Relaxed structures from a DFT study of interstitial Li at the Si core of the 30° Shockley partial in SiC (F-43m)

They can include metastable forms and reference structures, such as a clean host or a free molecule. Learned potentials proposed many of the starting structures, and made any amorphous part.

The defect in the dipole's cell (C288LiSi288, net moment 0.9 μB), relaxed in r2SCAN:
577
Lattice="16.4965 -15.1155 0.7512 15.6266 15.1155 -0.6638 0 0 12.3218" pbc="T T T"
C 9.608 7.23 -0.273
Si 20.333 5.349 -0.168
C 20.32 7.226 -0.174
Si 11.404 7.851 -0.191
Si 22.088 7.863 -0.228
C 11.425 9.749 -0.17
C 16.85 2.196 -0.057
Si 13.27 2.824 -0.092
Si 18.609 2.83 -0.082
C 13.222 4.71 -0.144
C 18.57 4.714 -0.127
Si 15.001 5.336 -0.124
C 14.987 7.223 -0.135
Si 16.765 7.849 -0.13
C 16.772 9.736 -0.105
Si 13.223 10.362 -0.107
Si 18.549 10.361 -0.124
C 18.571 12.246 -0.071
Si 11.668 0.3 0.042
Si 16.931 0.31 0.03
C 13.275 12.255 -0.035
Si 15.076 12.893 -0.018
C 9.974 -0.364 0.116
Si 9.99 -2.251 0.231
Si 20.628 -2.19 0.179
C 22.52 -5.334 0.318
C 24.319 -2.758 0.334
Si 8.253 -4.813 0.367
Si 24.312 -4.685 0.387
C 8.274 -2.994 0.362
C 6.463 -5.391 0.453
Si 4.709 -2.234 0.548
Si 26.142 -2.179 0.647
C 4.738 -0.338 0.659
Si 3.053 0.319 0.745
C 31.697 -0.325 0.846
C 26.297 -0.268 0.937
Si 29.954 0.314 0.906
C 3.239 2.21 0.915
Si 5.062 2.821 0.976
C 5.1 4.713 1.06
Si 26.546 2.929 1.177
C 26.545 4.777 1.171
Si 6.907 5.319 1.19
Si 8.71 7.87 1.241
C 7.37 -0.501 1.261
C 8.786 2.145 1.318
C 24.748 2.335 1.25
C 10.525 4.702 1.327
Si 22.984 5.399 1.294
C 22.981 7.26 1.296
Si 10.567 2.809 1.385
Si 21.255 2.848 1.406
C 15.901 4.71 1.424
C 21.231 4.73 1.365
Si 12.314 5.332 1.38
Si 17.674 5.338 1.414
C 12.304 7.225 1.363
C 17.657 7.222 1.405
Si 14.093 7.847 1.404
Si 19.43 7.85 1.378
C 14.108 9.739 1.431
C 19.431 9.73 1.398
Si 15.894 10.365 1.446
C 23.072 -0.316 1.501
C 14.178 2.195 1.472
C 19.508 2.204 1.464
Si 15.948 2.823 1.472
C 15.937 12.257 1.509
Si 17.725 12.893 1.497
C 12.524 -0.326 1.62
C 17.843 -0.319 1.582
Si 9.003 0.269 1.572
Si 14.279 0.308 1.583
Si 19.596 0.318 1.55
C 14.402 -12.905 1.692
Si 16.192 -12.271 1.672
C 16.232 -10.383 1.732
Si 18.022 -9.754 1.744
Si 16.222 -4.719 1.741
C 16.173 -2.835 1.69
Si 12.611 -2.209 1.708
Si 17.942 -2.205 1.685
Si 24.697 0.493 1.688
Si 12.699 -9.729 1.782
C 12.692 -7.855 1.798
C 18.033 -7.865 1.767
Si 14.469 -7.228 1.768
Si 19.822 -7.24 1.802
C 14.447 -5.348 1.755
C 19.811 -5.349 1.783
Si 10.889 -4.732 1.818
Si 21.597 -4.717 1.83
C 10.855 -2.853 1.783
C 21.554 -2.827 1.765
Si 7.361 -2.302 1.842
Si 23.328 -2.172 1.791
C 23.417 -7.885 1.919
Si 9.135 -7.243 1.898
C 9.125 -5.378 1.91
C 25.22 -5.329 1.964
Si 5.576 -4.763 2.009
C 5.591 -2.892 2.038
Si 27.025 -4.728 2.109
Si 5.801 0.274 2.115
C 27.064 -2.826 2.182
Si 28.886 -2.221 2.26
C 2.196 -0.327 2.279
Si 0.453 0.314 2.329
C 29.032 -0.322 2.411
Si 27.303 0.33 2.506
C 5.99 2.153 2.507
C 27.385 2.229 2.659
Si 25.658 5.395 2.739
Si 7.819 2.745 2.782
Si 23.879 2.949 2.832
C 7.814 4.664 2.766
C 23.877 4.797 2.813
Si 9.607 5.32 2.84
C 9.609 7.229 2.807
C 22.159 2.224 2.94
C 13.218 4.707 2.936
Si 20.335 5.352 2.913
C 14.987 7.223 2.946
C 20.322 7.231 2.907
Si 11.402 7.854 2.889
Si 22.091 7.872 2.853
C 11.421 9.753 2.909
C 11.482 2.183 2.967
C 16.852 2.197 3.023
Si 13.264 2.819 2.99
Si 18.61 2.831 2.999
C 18.571 4.715 2.953
Si 15 5.334 2.957
Si 16.767 7.85 2.95
C 16.779 9.739 2.975
Si 13.217 10.368 2.972
Si 18.559 10.366 2.957
C 13.262 12.263 3.043
C 18.603 12.258 3.007
C 15.19 -0.322 3.128
C 20.479 -0.312 3.12
Si 11.585 0.302 3.135
Si 16.94 0.311 3.109
Si 22.206 0.33 3.051
Si 15.062 12.895 3.062
C 17.062 -12.905 3.201
Si 18.861 -12.274 3.214
C 13.511 -2.841 3.247
C 18.852 -2.834 3.25
Si 15.271 -2.205 3.218
C 9.791 -0.344 3.217
Si 13.541 -12.261 3.258
C 13.569 -10.375 3.305
C 18.907 -10.384 3.285
Si 20.705 -9.763 3.34
Si 15.352 -9.746 3.283
C 15.356 -7.861 3.304
Si 17.138 -7.233 3.304
C 11.786 -5.358 3.343
C 17.121 -5.348 3.29
Si 13.554 -4.721 3.296
Si 18.901 -4.72 3.306
Si 9.946 -2.218 3.316
Si 20.623 -2.198 3.266
C 10.031 -7.863 3.411
C 20.722 -7.866 3.357
Si 11.804 -7.231 3.352
Si 22.517 -7.24 3.432
C 22.522 -5.331 3.398
C 24.33 -2.749 3.412
C 6.455 -5.372 3.535
Si 8.218 -4.733 3.454
Si 24.316 -4.681 3.467
C 8.18 -2.817 3.454
Si 4.771 -2.243 3.624
Si 26.178 -2.189 3.729
C 4.95 -0.35 3.715
Si 3.153 0.303 3.808
C 31.659 -0.324 3.928
C 26.425 -0.315 4.046
Si 29.915 0.317 3.987
Si 24.772 0.523 4.006
C 3.263 2.198 3.989
Si 5.077 2.81 4.049
C 5.106 4.708 4.132
Si 26.539 2.908 4.232
C 24.781 2.344 4.344
C 26.551 4.773 4.253
Si 6.909 5.318 4.267
Si 8.71 7.87 4.321
C 8.751 2.127 4.418
C 10.517 4.692 4.41
C 21.231 4.73 4.444
Si 22.987 5.393 4.374
C 12.302 7.223 4.442
C 22.982 7.257 4.375
C 14.18 2.194 4.549
C 19.508 2.205 4.543
Si 10.553 2.795 4.472
Si 21.259 2.848 4.485
C 15.902 4.709 4.504
Si 12.31 5.327 4.46
Si 17.674 5.337 4.494
C 17.656 7.222 4.486
Si 14.092 7.847 4.482
Si 19.429 7.849 4.459
C 14.107 9.739 4.508
C 19.428 9.728 4.483
Si 15.894 10.366 4.524
C 23.19 -0.275 4.606
Si 14.283 0.308 4.645
Si 19.58 0.318 4.641
Si 15.949 2.823 4.551
C 15.938 12.258 4.581
Si 17.726 12.894 4.567
C 12.531 -0.328 4.668
C 17.832 -0.319 4.668
C 14.399 -12.903 4.775
Si 16.187 -12.269 4.754
C 16.231 -10.38 4.813
Si 18.02 -9.75 4.825
C 18.033 -7.861 4.848
Si 14.469 -7.228 4.85
C 14.447 -5.347 4.838
Si 16.221 -4.719 4.823
C 10.856 -2.858 4.838
C 16.171 -2.835 4.773
C 21.572 -2.811 4.845
Si 12.611 -2.212 4.775
Si 17.938 -2.205 4.768
Si 8.932 0.262 4.824
Si 12.697 -9.73 4.864
C 12.693 -7.854 4.882
Si 19.824 -7.236 4.883
C 19.816 -5.343 4.863
Si 10.89 -4.736 4.885
Si 21.605 -4.708 4.911
Si 23.36 -2.149 4.877
C 23.417 -7.887 4.998
Si 9.134 -7.245 4.96
C 9.125 -5.382 4.956
C 25.22 -5.33 5.045
Si 5.573 -4.768 5.102
Si 7.339 -2.296 5.104
Si 27.025 -4.732 5.195
C 5.578 -2.902 5.151
C 27.063 -2.835 5.278
Si 28.881 -2.214 5.348
C 2.205 -0.324 5.321
Si 0.456 0.315 5.382
Si 5.724 0.291 5.369
C 29.014 -0.317 5.516
Si 27.265 0.336 5.6
C 5.957 2.178 5.606
C 7.342 -0.49 5.683
C 27.382 2.23 5.733
C 7.808 4.672 5.848
Si 25.654 5.394 5.813
Si 7.799 2.76 5.873
Si 23.886 2.914 5.895
C 23.879 4.781 5.89
Si 9.605 5.322 5.922
C 9.608 7.229 5.887
Si 22.089 7.861 5.933
C 11.498 2.185 6.045
C 22.156 2.227 6.015
C 13.222 4.711 6.016
C 18.57 4.714 6.034
Si 15.001 5.336 6.036
Si 20.334 5.348 5.992
C 14.986 7.223 6.025
C 20.321 7.226 5.987
Si 16.765 7.849 6.03
Si 11.404 7.851 5.97
C 11.425 9.748 5.989
Si 18.549 10.361 6.037
Si 22.24 0.344 6.105
C 16.85 2.196 6.104
Si 13.27 2.824 6.068
Si 18.61 2.831 6.079
C 16.772 9.736 6.055
Si 13.221 10.367 6.05
C 18.571 12.246 6.089
C 13.272 12.26 6.12
Si 15.072 12.895 6.14
C 15.172 -0.321 6.211
C 20.495 -0.305 6.181
Si 11.668 0.3 6.203
Si 16.93 0.311 6.191
C 17.066 -12.905 6.276
Si 13.534 -12.263 6.337
Si 18.865 -12.275 6.288
C 13.5 -2.837 6.329
C 18.856 -2.832 6.328
Si 15.264 -2.205 6.299
Si 20.627 -2.19 6.34
C 9.975 -0.364 6.277
C 13.569 -10.376 6.386
C 18.909 -10.385 6.36
Si 20.707 -9.767 6.417
Si 15.35 -9.747 6.364
C 15.357 -7.862 6.385
C 20.723 -7.87 6.436
Si 11.799 -7.228 6.432
Si 17.138 -7.233 6.385
C 11.777 -5.351 6.425
C 17.123 -5.348 6.37
Si 13.548 -4.719 6.377
Si 18.902 -4.718 6.386
Si 9.99 -2.251 6.392
C 10.023 -7.851 6.492
Si 22.517 -7.242 6.511
C 22.521 -5.334 6.479
Si 8.253 -4.814 6.529
Si 24.313 -4.685 6.548
C 8.274 -2.994 6.523
C 24.323 -2.76 6.494
C 6.463 -5.392 6.614
Si 4.709 -2.234 6.708
Si 26.15 -2.181 6.808
C 4.738 -0.338 6.819
Si 3.053 0.319 6.904
C 31.689 -0.323 7.003
C 26.31 -0.287 7.104
Si 29.939 0.316 7.053
C 3.239 2.21 7.076
Si 5.062 2.821 7.137
C 5.1 4.713 7.221
Si 26.525 2.898 7.292
C 26.545 4.766 7.33
C 7.37 -0.501 7.422
C 24.752 2.348 7.414
Si 6.907 5.319 7.351
Si 22.989 5.391 7.447
Si 8.71 7.87 7.402
C 8.786 2.145 7.479
Si 10.567 2.809 7.546
C 10.525 4.702 7.489
C 21.233 4.73 7.524
Si 12.314 5.332 7.54
C 12.304 7.225 7.524
C 22.983 7.256 7.457
Si 19.43 7.85 7.538
C 23.082 -0.308 7.648
C 14.178 2.195 7.632
C 19.511 2.205 7.624
Si 15.948 2.824 7.632
Si 21.262 2.848 7.558
C 15.901 4.71 7.585
Si 17.674 5.338 7.574
C 17.656 7.223 7.566
Si 14.093 7.847 7.563
C 14.108 9.739 7.589
C 19.431 9.731 7.559
Si 15.894 10.365 7.605
C 17.841 -0.319 7.744
Si 9.004 0.269 7.733
Si 14.279 0.308 7.744
Si 19.592 0.318 7.709
Si 24.726 0.523 7.705
C 15.938 12.257 7.667
Si 17.725 12.893 7.656
Si 16.192 -12.271 7.833
Si 17.941 -2.205 7.846
C 12.524 -0.326 7.782
C 14.406 -12.904 7.853
C 16.233 -10.382 7.893
Si 18.022 -9.754 7.905
Si 12.693 -9.734 7.94
C 18.033 -7.865 7.928
Si 14.468 -7.229 7.928
C 14.447 -5.348 7.916
C 19.812 -5.347 7.943
Si 16.222 -4.719 7.901
C 10.855 -2.853 7.944
C 16.172 -2.835 7.851
C 21.556 -2.823 7.925
Si 12.611 -2.21 7.869
Si 23.331 -2.164 7.945
C 12.691 -7.857 7.959
Si 19.823 -7.239 7.963
Si 10.889 -4.733 7.979
Si 21.599 -4.715 7.991
Si 7.361 -2.302 8.003
C 23.417 -7.886 8.08
Si 9.135 -7.244 8.058
C 9.124 -5.379 8.072
C 25.221 -5.331 8.125
Si 5.576 -4.763 8.169
C 5.591 -2.892 8.198
Si 27.027 -4.732 8.269
C 27.069 -2.834 8.344
Si 5.801 0.274 8.276
Si 28.888 -2.223 8.419
C 2.196 -0.327 8.437
Si 0.453 0.314 8.484
C 29.036 -0.324 8.572
Si 27.305 0.323 8.652
C 5.99 2.153 8.668
C 27.382 2.225 8.798
Si 7.819 2.745 8.943
C 7.814 4.664 8.927
Si 25.659 5.39 8.889
Si 23.879 2.949 8.978
C 23.876 4.798 8.977
Si 9.607 5.32 9.001
C 9.609 7.228 8.968
Si 22.091 7.872 9.011
C 11.482 2.183 9.128
C 22.158 2.226 9.1
C 13.218 4.707 9.097
C 18.571 4.716 9.114
Si 14.999 5.334 9.117
Si 20.335 5.352 9.07
C 14.987 7.223 9.106
C 20.322 7.231 9.067
Si 16.767 7.85 9.111
Si 11.403 7.852 9.051
C 16.778 9.739 9.135
C 11.422 9.751 9.071
Si 13.219 10.363 9.131
Si 18.559 10.366 9.117
Si 22.204 0.334 9.194
C 16.852 2.197 9.183
Si 13.264 2.819 9.151
Si 18.61 2.832 9.157
C 13.267 12.256 9.2
C 18.603 12.258 9.168
Si 15.067 12.892 9.221
C 15.189 -0.322 9.289
C 20.479 -0.312 9.277
Si 11.585 0.302 9.296
Si 16.94 0.311 9.27
C 17.062 -12.905 9.363
Si 13.537 -12.263 9.409
Si 18.861 -12.274 9.375
C 18.907 -10.384 9.446
Si 15.351 -9.747 9.442
C 13.511 -2.841 9.408
C 18.853 -2.834 9.41
Si 15.271 -2.206 9.379
Si 20.624 -2.197 9.425
C 9.791 -0.344 9.378
C 13.568 -10.377 9.465
Si 20.705 -9.762 9.501
C 15.355 -7.862 9.465
C 20.723 -7.866 9.517
Si 11.803 -7.233 9.511
Si 17.138 -7.233 9.465
C 11.786 -5.358 9.504
C 17.121 -5.348 9.451
Si 13.553 -4.722 9.457
Si 18.901 -4.72 9.466
Si 9.946 -2.218 9.477
C 10.031 -7.866 9.572
Si 22.517 -7.239 9.593
C 22.523 -5.33 9.558
Si 8.218 -4.733 9.615
Si 24.317 -4.681 9.627
C 8.18 -2.817 9.615
C 24.333 -2.748 9.57
C 6.455 -5.372 9.695
Si 4.77 -2.243 9.785
Si 26.181 -2.196 9.884
C 4.95 -0.35 9.876
Si 3.153 0.303 9.967
Si 24.754 0.49 10.029
C 31.669 -0.326 10.085
Si 29.932 0.314 10.132
C 3.263 2.198 10.15
C 26.429 -0.313 10.203
Si 5.077 2.81 10.21
C 5.106 4.708 10.293
Si 26.548 2.913 10.355
C 26.55 4.771 10.412
Si 6.909 5.318 10.428
C 24.773 2.328 10.498
Si 22.982 5.401 10.527
C 22.98 7.261 10.535
Si 8.71 7.87 10.482
C 8.751 2.127 10.579
Si 10.553 2.795 10.633
Si 21.25 2.85 10.638
C 10.517 4.692 10.571
C 21.23 4.731 10.604
Si 12.31 5.327 10.621
C 12.302 7.222 10.604
C 17.656 7.222 10.646
Si 14.092 7.845 10.644
Si 19.429 7.849 10.619
C 19.428 9.728 10.643
C 14.18 2.194 10.71
C 19.504 2.204 10.703
Si 15.95 2.823 10.711
C 15.902 4.71 10.665
Si 17.674 5.337 10.654
C 14.108 9.738 10.669
Si 15.895 10.365 10.685
C 15.939 12.257 10.743
Si 17.727 12.894 10.728
C 12.531 -0.328 10.829
C 17.835 -0.319 10.829
C 23.198 -0.273 10.752
Si 14.283 0.308 10.806
Si 19.583 0.318 10.8
C 14.393 -12.907 10.935
Si 16.186 -12.27 10.914
C 16.171 -2.835 10.934
Si 12.611 -2.212 10.936
Si 17.939 -2.205 10.928
C 16.229 -10.382 10.974
Si 18.02 -9.751 10.986
Si 12.698 -9.731 11.021
C 12.692 -7.855 11.042
C 18.033 -7.862 11.008
Si 14.469 -7.229 11.01
Si 19.824 -7.236 11.044
C 14.446 -5.348 10.999
C 19.816 -5.343 11.024
Si 10.89 -4.736 11.046
Si 16.221 -4.72 10.984
C 10.856 -2.858 10.999
C 21.573 -2.81 11.005
Si 23.36 -2.149 11.033
Si 8.931 0.262 10.985
Si 9.135 -7.245 11.118
C 9.126 -5.382 11.117
Si 21.605 -4.708 11.071
C 23.417 -7.886 11.159
C 25.22 -5.329 11.206
Si 5.573 -4.768 11.262
C 5.578 -2.901 11.312
Si 7.338 -2.295 11.265
Si 27.025 -4.733 11.356
C 27.066 -2.831 11.44
Si 28.897 -2.239 11.507
C 2.207 -0.325 11.482
Si 0.46 0.314 11.543
Si 5.724 0.291 11.53
C 29.067 -0.345 11.674
Si 27.358 0.265 11.742
C 7.341 -0.49 11.844
C 5.957 2.178 11.767
C 27.368 2.205 11.891
Si 7.799 2.76 12.034
C 7.808 4.673 12.009
Si 25.656 5.397 11.971
Li 25.496 1.359 12.05
Si 23.832 2.957 12.057
C 23.875 4.799 12.051
Si 9.605 5.322 12.083
C 11.498 2.185 12.206
C 22.14 2.23 12.178
C 20.504 -0.304 12.341
Si 22.251 0.344 12.264
C 17.065 -12.906 12.436
Si 18.865 -12.275 12.449
C 15.173 -0.321 12.372
Si 13.531 -12.269 12.497
C 13.564 -10.382 12.547
C 18.908 -10.386 12.521
Si 15.35 -9.749 12.524
C 15.355 -7.864 12.545
Si 17.138 -7.234 12.545
C 17.122 -5.348 12.531
Si 13.548 -4.718 12.538
Si 18.903 -4.719 12.547
C 13.501 -2.837 12.49
C 18.857 -2.832 12.489
Si 15.264 -2.205 12.46
Si 20.706 -9.767 12.578
C 20.723 -7.87 12.596
Si 11.8 -7.227 12.593
C 11.777 -5.351 12.585
C 10.023 -7.852 12.652
Si 22.517 -7.242 12.672
